Computed values

crystal & space group & system & functional & remark & result \\
\hline
HfNb2VC4 & I4/mmm & - & r2SCAN meta-GGA & - & DOS within ~0.2 eV of E$_{F}$ 0.376 states/eV per atom \\
Hf$_{2}$N & P-3m1, trigonal & (10-10) surface, 13.9 Å film & DFT (PBEsol) & - & DOS within ~0.2 eV of E$_{F}$ 0.948 states/eV per atom \\
BaNi$_{3}$ & R-3m, rhombohedral & (11-20) surface, 4.1 Å film & DFT-LDA & - & DOS within ~0.2 eV of E$_{F}$ 1.842 states/eV per atom; spin polarization near E$_{F}$ -61.73 %; maximum local spin moment 0.522 Bohr magnetons \\
PtSbAs & P2$_{1}$/c, monoclinic & (0 0 1) surface, 6.3 Å film & DFT-LDA & - & DOS within ~0.2 eV of E$_{F}$ 0.465 states/eV per atom \\
Sc$_{4}$TiIn$_{5}$ & P4/mmm, tetragonal & - & DFT (PBEsol) & - & DOS within ~0.2 eV of E$_{F}$ 0.741 states/eV per atom; spin polarization near E$_{F}$ 29.93 %; maximum local spin moment 0.354 Bohr magnetons \\
ZrVS$_{2}$Se$_{2}$ & P2/m, monoclinic & sheet, 2 layers & DFT-LDA & - & DOS within ~0.2 eV of E$_{F}$ 0.646 states/eV per atom; spin polarization near E$_{F}$ 72.93 %; maximum local spin moment 0.875 Bohr magnetons \\
Mg$_{2}$In$_{7}$ & P-31m, trigonal & (0001) surface, 21.9 Å film & WC & doubtful: the k-mesh, or the interpolation on it, may be too coarse & DOS within ~0.2 eV of E$_{F}$ 0.367 states/eV per atom \\
La$_{6}$AlSb$_{2}$ & - & (10-10) film, about 7 Å thick (on the ordered crystal's own axes) & EV93 & - & DOS within ~0.2 eV of E$_{F}$ 1.631 states/eV per atom \\
PtIn$_{4}$ & P4/nbm, tetragonal & (1 0 1) surface, 8.5 Å film & WC & - & DOS within ~0.2 eV of E$_{F}$ 0.501 states/eV per atom \\
Y$_{2}$ScCu$_{3}$ & P4/mmm, tetragonal & (1 0 1) surface, 12.7 Å film & HISS & - & DOS within ~0.2 eV of E$_{F}$ 0.505 states/eV per atom \\
Ru$_{5}$Ni$_{3}$ & P-6m2, hexagonal & (11-20) surface, 4.0 Å film & r2SCAN meta-GGA & - & DOS within ~0.2 eV of E$_{F}$ 1.669 states/eV per atom \\
BaAu$_{2}$Sn & R-3m, rhombohedral & (11-20) surface, 11.9 Å film & PBEsol+D3 & - & DOS within ~0.2 eV of E$_{F}$ 0.463 states/eV per atom \\
Y8Ag2Ga & - & (100) film, about 8 Å thick (on the ordered crystal's own axes) & mBEEF & - & DOS within ~0.2 eV of E$_{F}$ 1.191 states/eV per atom \\
RhPt$_{2}$Cu$_{8}$ & C2/m, monoclinic & (0 0 1) surface, 11.1 Å film & r2SCAN meta-GGA & - & DOS within ~0.2 eV of E$_{F}$ 0.459 states/eV per atom \\
Pd$_{4}$Ag$_{3}$Ga & I4/mmm, tetragonal & (1 0 0) surface, 6.2 Å film & r2SCAN meta-GGA & - & DOS within ~0.2 eV of E$_{F}$ 0.280 states/eV per atom \\
Mg$_{3}$Au$_{2}$Zn & P4/mmm, tetragonal & (1 1 0) surface, 11.7 Å film & r2SCAN+SOC & - & DOS within ~0.2 eV of E$_{F}$ 0.302 states/eV per atom \\